DFT results

Crystal & Symmetry & System & Method & Calculated widest gap in the density of states around E$_{F}$ [eV] & Calculated E$_{gap}$ (HOMO-LUMO) [eV] \\
\hline
NbSr$_{3}$LiO$_{6}$ & #167 & - & hybrid DFT (HSE06) & 4.883 & 4.883 \\
Ni$_{2}$Pt$_{3}$Ti$_{5}$Ge$_{5}$ & #5 & neutral missing Ti atom (site 3 of 3), 30-atom simulation cell & DFT (r2SCAN) & 0.360 & 0.000 \\